DFT results

HSE06 gives a Hg_Zn center in ScPt6Zn (space group P4/mmm) (1 out of 4) a near-Fermi-level density of states (DOS, window half-width ≈ 0.4 eV) of 0.571 states/eV per atom.
HSE06 predicts that Bi substituting for Te (site 7 of 8) in MgCd6HgTe8 (space group Pm) (1 in 16) has a calculated HOMO-LUMO gap of 0.000 eV.
r2SCAN+rVV10 predicts that As substituting for Co (next to 3 B) in Co23B6 (space group Fm-3m) (1 in 23) has a near-Fermi-level density of states (DOS, window half-width ≈ 0.4 eV) of 0.839 states/eV per atom, a spin polarization P close to the Fermi level of -62.90 %, a total spin moment per cell of 33.78 μ_B and a maximum local spin moment of 2.300 μ_B.
HSE06@PBE gives InGaSSe (space group Cm) a calculated Eg (direct) of 2.268 eV.
LDA gives D019 WIr3 a near-Fermi-level density of states (DOS, window half-width ≈ 0.4 eV) of 0.562 states/eV per atom.
SevenNet-0+D3(BJ) (machine-learned potential) predicts that Ti3NiPt3Bi4 (space group Cm) has a G_Hill of 19.25 GPa, an E_VRH of 54.57 GPa, a max. Γ phonon freq. (computed cell) of 245.9 cm-1, an alloy formation enthalpy from the I-42m parent compounds Ti3Pt4Bi4 and Ti3Ni4Bi4 of -8.399 meV per atom, a Poisson's ratio νH in the Hill approximation of 0.418 and a longitudinal acoustic velocity (polycrystalline average) of 3.471 km/s.
PBEsol predicts that Sc substituting for Hf (site 2 of 2) in SrHf3As4 (space group P63/mmc) (1 in 18) has a near-Fermi-level density of states (DOS, window half-width ≈ 0.4 eV) of 0.334 states/eV per atom.
HSE06 predicts that a Mn_Mg center in Ca3Mg2Ag (space group P4/mmm) (1 out of 8) has a substitutional energy of 0.59 eV.
PET-OMAD-S (machine-learned potential) predicts that Hf3Ir3GaGe2 (10-10) (space group P-62m) (slab thickness = 16.9 Å) has a γ_surf of 2.41 J m-2.
MACE-MPA-0 (machine-learned potential) gives a neutral Sb-on-Ga antisite in GaAl3Sb4 (space group I-42m) (32-atom cell, from the pure elements) a formation energy E_f of 1.18 eV.
r2SCAN gives a neutral C vacancy (site 7 of 7) in Ta4Nb2TiC7 (space group Cm) (42-atom cell, from the pure elements) a formation energy E_f of 0.64 eV.
N12 gives Sr2CaIn4O9 (space group R32) a volume of 14.2 Å3/atom.